Calculated properties

When the (100) surface of TaNb6Mo2 in C2/m (19.5 Å film) is calculated with r2SCAN+SOC, the density of electronic states g(E) within roughly 0.2 eV on either side of the Fermi level is 1.014 states/eV per atom.
We ran r²SCAN on the (110) surface of Sc-Zr-Zn compound ScZrZn₂ in P4/mmm (t_film = 4.6 Å) and found that its density of electronic states g(E) within roughly 0.2 eV on either side of the Fermi level is 1.391 states/eV per atom.
When the (10-10) surface of Mg-Ir-Al compound Mg₂IrAl₃ in P6₃/mmc (t_film = 13.6 Å) is calculated with r²SCAN, the density of electronic states g(E) within roughly 0.2 eV on either side of the Fermi level is 0.384 states/eV per atom.
When a thin (110)-oriented layer of Ag-In compound AgIn₅ (thickness ≈ 9 Å, Zn substituted for the outermost In) is calculated with vdW-DF2 (remark: doubtful), the density of electronic states g(E) within roughly 0.2 eV on either side of the Fermi level is 0.452 states/eV per atom.
When the (110) surface of Mo-Co-Al compound MoCo₂Al in Fm-3m (t_film = 6.2 Å) is calculated with GGA-PBEsol, the density of electronic states g(E) within roughly 0.2 eV on either side of the Fermi level is 0.899 states/eV per atom, the spin polarisation near the Fermi level is 8.63 % and the highest spin moment of any atom is 0.637 Bohr magnetons.
We ran GGA-PBEsol on Fe3Pt2Ni in P4/mmm and found that its density of electronic states g(E) within roughly 0.2 eV on either side of the Fermi level is 0.696 states/eV per atom, its spin polarisation near the Fermi level is -45.39 % and its highest spin moment of any atom is 2.854 Bohr magnetons.
When the Ag-Al compound Ag₂Al₃ in R-3m is calculated with OFR2, the density of electronic states g(E) within roughly 0.2 eV on either side of the Fermi level is 0.336 states/eV per atom.
When the (11-20) surface of HfV₃C₄ (hafnium vanadium carbide) in R-3m (t_film = 4.5 Å) is calculated with BLYP, the density of electronic states g(E) within roughly 0.2 eV on either side of the Fermi level is 0.611 states/eV per atom.
When the (001) surface of TiTaB₃ (titanium tantalum boride) in Cmcm (t_film = 9.2 Å) is calculated with optB88-vdW, the density of electronic states g(E) within roughly 0.2 eV on either side of the Fermi level is 0.345 states/eV per atom.
We ran DFT-LDA on LaAg3Al in I4mm and found that its density of electronic states g(E) within roughly 0.2 eV on either side of the Fermi level is 0.786 states/eV per atom.
When the (11-20) surface of KNaCd₂Sb₂ (potassium sodium cadmium antimonide) in P-3m1 (t_film = 7.2 Å) is calculated with GGA-PBEsol, the density of electronic states g(E) within roughly 0.2 eV on either side of the Fermi level is 0.059 states/eV per atom.
When the (100) surface of LaNiGe₃ (lanthanum nickel germanide) in I4mm (t_film = 4.4 Å) is calculated with HISS, the density of electronic states g(E) within roughly 0.2 eV on either side of the Fermi level is 0.343 states/eV per atom.
When the Pd-Au-In compound PdAu₂In₆ in Immm is calculated with SG4, the density of electronic states g(E) within roughly 0.2 eV on either side of the Fermi level is 0.325 states/eV per atom.
When the Co-Pt-Ni-Al compound Co₂PtNi₂Al₅ in P4/mmm is calculated with optB88-vdW, the density of electronic states g(E) within roughly 0.2 eV on either side of the Fermi level is 0.446 states/eV per atom.
When the Rh-Sn compound RhSn in P6₃/mmc is calculated with HSE, the density of electronic states g(E) within roughly 0.2 eV on either side of the Fermi level is 0.289 states/eV per atom and the ⟨v_F⟩ is 9.943 10⁵ m/s.
We ran DFT-LDA on the (001) surface of WPd4 in I4/m (5.7 Å film) and found that its density of electronic states g(E) within roughly 0.2 eV on either side of the Fermi level is 0.932 states/eV per atom.
We ran mBEEF on the (110) surface of PdCd in P4/mmm (6.4 Å film) and found that its density of electronic states g(E) within roughly 0.2 eV on either side of the Fermi level is 0.384 states/eV per atom.
When the (11-20) surface of InTi₄GeN₂ in P-6m2 (t_film = 6.0 Å) is calculated with GGA-PBEsol, the density of electronic states g(E) within roughly 0.2 eV on either side of the Fermi level is 0.598 states/eV per atom.
When a thin (100)-oriented layer of HfZrTa₂Si₂ (hafnium zirconium tantalum silicide) (thickness ≈ 8 Å, Mo substituted for the outermost Ta) is calculated with HISS, the density of electronic states g(E) within roughly 0.2 eV on either side of the Fermi level is 0.423 states/eV per atom, the spin polarisation near the Fermi level is -2.43 % and the highest spin moment of any atom is 0.311 Bohr magnetons.
We ran r²SCAN on the (110) surface of Co-Pd-Al compound Co₂PdAl₃ in P4/mmm (t_film = 4.0 Å) and found that its density of electronic states g(E) within roughly 0.2 eV on either side of the Fermi level is 0.460 states/eV per atom, its spin polarisation near the Fermi level is -11.69 % and its highest spin moment of any atom is 1.375 Bohr magnetons.
When a (311) film of NiSi2 (about 15 Å thick, with Sn for the outermost Si) is calculated with HISS, the density of electronic states g(E) within roughly 0.2 eV on either side of the Fermi level is 0.137 states/eV per atom.
When the (11-20) surface of Ru in R-3m (6.7 Å film) is calculated with GGA-PBEsol, the density of electronic states g(E) within roughly 0.2 eV on either side of the Fermi level is 1.275 states/eV per atom.
We ran HSE on the (11-20) surface of Fe-Pt compound Fe₅Pt in R-3m (t_film = 5.8 Å) (remark: not the ground state) and found that its density of electronic states g(E) within roughly 0.2 eV on either side of the Fermi level is 0.307 states/eV per atom, its spin polarisation near the Fermi level is -25.39 % and its highest spin moment of any atom is 3.463 Bohr magnetons.
When the Ru-Co-Ni compound Ru₃Co₂Ni₂ in Cm is calculated with r²SCAN, the density of electronic states g(E) within roughly 0.2 eV on either side of the Fermi level is 1.292 states/eV per atom, the spin polarisation near the Fermi level is -11.42 % and the highest spin moment of any atom is 1.760 Bohr magnetons.
We ran GGA-PBEsol on the (100) surface of WRh in Pmma (6.6 Å film) and found that its density of electronic states g(E) within roughly 0.2 eV on either side of the Fermi level is 0.962 states/eV per atom.
When a (001) film of LaPd4Sn6 (about 10 Å thick (on the ordered crystal's own axes)) is calculated with N12 (remark: doubtful), the density of electronic states g(E) within roughly 0.2 eV on either side of the Fermi level is 0.435 states/eV per atom.
We ran HSE on a (101) film of YNi2Cu4 (about 8 Å thick (on the ordered crystal's own axes), with Au for the outermost Cu) and found that its density of electronic states g(E) within roughly 0.2 eV on either side of the Fermi level is 0.364 states/eV per atom.
We ran TASK on the (11-20) surface of ZnSn2Bi in R3m (6.5 Å film) (remark: doubtful) and found that its density of electronic states g(E) within roughly 0.2 eV on either side of the Fermi level is 0.278 states/eV per atom.
When the (11-20) surface of HfTa₂NbN₄ (hafnium tantalum niobium nitride) in P3m1 (t_film = 6.0 Å) is calculated with HSE, the density of electronic states g(E) within roughly 0.2 eV on either side of the Fermi level is 0.367 states/eV per atom.
When the (100) surface of USi2 in I41/amd (3.8 Å film) is calculated with HSEsol, the density of electronic states g(E) within roughly 0.2 eV on either side of the Fermi level is 0.723 states/eV per atom.
When the (001) surface of In6GaBi2 in C2/m (7.9 Å film) is calculated with DFT-LDA, the density of electronic states g(E) within roughly 0.2 eV on either side of the Fermi level is 0.430 states/eV per atom.
We ran HSE on the (0001) surface of Fe6Co in R-3m (11.3 Å film) and found that its density of electronic states g(E) within roughly 0.2 eV on either side of the Fermi level is 0.376 states/eV per atom, its spin polarisation near the Fermi level is -32.96 % and its highest spin moment of any atom is 3.244 Bohr magnetons.